First-principles data

Task: estimate the HSE06 result for Mo_Al in cubic ordered In0.25Al0.75P (P-43m, no. 215) (alloy with ordered site occupancies).
Answer: Mo–P nearest-neighbour bond length for charge +1 2.38 Å, off-center displacement of Mo (charge state +1) 0.01 Å, Mo–P nearest-neighbour bond length for charge 0 2.42 Å, off-center displacement of Mo (charge state 0) 0.01 Å, Mo–P nearest-neighbour bond length for charge -1 2.46 Å and off-center displacement of Mo (charge state -1) 0.01 Å